Simulation summary

r²SCAN+D3(BJ) gives C10H12Cl2AgN4O2 (space group P-1) (pressurized to 1.5 GPa) (remark: doubtful: the average over energy may be far from the value at the Fermi level itself, and can even change the other way) an average DOS within approximately ±0.4 eV of the Fermi level of 0.088 states/eV per atom. r²SCAN+rVV10 predicts that Au5In (space group R32) has an average DOS within approximately ±0.2 eV of the Fermi level of 0.280 states/eV per atom. SevenNet-0 (machine-learned potential) predicts that CsKPdSi2 (space group P-6m2) has a wavenumber of the lowest-lying optical phonon at the Brillouin zone centre (negative if imaginary) of -34.24 cm^-1. LDA predicts that a sheet of InCl3 has an EA of 4.39 eV.